Simulation summary

| formula | space group | theory | result |
|---|---|---|---|
| NiMnAsO6 | P-31c | r2SCAN+U | magnetic moment on the nickel atom 1.79 μ_B; magnetic moment on the manganese atom -2.51 μ_B; magnetic moment on the oxygen atom 0.17 μ_B |
| tetragonal CaCoMnSi2 | I-4m2, No. 119 | r²SCAN | magnetic moment on the manganese atom 2.95 μ_B; magnetic moment on the cobalt atom -0.55 μ_B; magnetic moment on the silicon atom -0.06 μ_B |
| rhombohedral K6O6Pu | R-3, No. 148 | r²SCAN | magnetic moment on the plutonium atom 2.13 μ_B; magnetic moment on the oxygen atom -0.08 μ_B |
| Sr2NiIr3Ge4 | P-4m2 | r²SCAN | magnetic moment on the nickel atom 0.35 μ_B |
| Rb4KZn3F12 | Im-3m | r²SCAN | magnetic moment on the zinc atom 0.12 μ_B |
| rhombohedral AgCoPd2 | R-3m, No. 166 | r²SCAN | magnetic moment on the cobalt atom 2.25 μ_B; magnetic moment on the palladium atom 0.19 μ_B |
| rhombohedral B2O6UYb | R-3, No. 148 | r2SCAN+U | magnetic moment on the ytterbium atom -0.51 μ_B; magnetic moment on the uranium atom 2.14 μ_B |
| Fe8Co2Ni | C2/m | r²SCAN | magnetic moment on the cobalt atom 1.98 μ_B; magnetic moment on the nickel atom 1.05 μ_B |
| tetragonal AgPd2Pt3 | P4/mmm, No. 123 | r²SCAN | magnetic moment on the palladium atom 0.32 μ_B |
| monoclinic CeNa2Se4Sn | P2/m, No. 10 | r2SCAN+rVV10 | magnetic moment on the cerium atom 0.79 μ_B |
| orthorhombic As2P2Sc5 | Cmce, No. 64 | r²SCAN | magnetic moment on the arsenic atom -0.03 μ_B |
| monoclinic Cl5Cu | P2/m, No. 10 | r2SCAN+rVV10 | magnetic moment on the copper atom 0.48 μ_B |